DFT results

Formula & Symmetry & Functional & Calculated band gap [eV] \\
\hline
Ba5Ti3O11 & Amm2 & HSE & 3.70 \\
Ba3AlS4Cl & Pnma & r²SCAN+rVV10 & 3.59 \\
Li3Mg2Cr3O8 & F222 & r²SCAN+U & 3.45 \\
alpha-NaOH & Cmcm & r²SCAN+rVV10 & 3.72 \\
Ba8Co8O23 & P1 & r²SCAN+U & 0.60 \\
KAgSe & P4/nmm & HSE & 1.40 \\
Cs2HgSnSe4 & I-42m & r²SCAN+rVV10 & 1.85 \\
Ir3Se2Br5 & P3 & HSE & 1.96 \\
Ag2PSe3 & R-3 & HSE & 1.47 \\
ZnInGaS4 & R3m & HSE & 0.79 \\
Na5Ag2Cl7 & I4/mmm & an optimally tuned hybrid with spin-orbit coupling & 5.16 \\
EuTiO3 & I4/mcm & HSE & 0.58 \\
Sr2CrVO6 & Fm-3m & r²SCAN+U & 0.83 \\
TlCuHg2O4 & I4/m & HSE & 1.59 \\
BiHg3Te4Br & P6_3mc & HSE & 1.56 \\
Mn2CoNi & Pm-3m & r²SCAN & 0.00 \\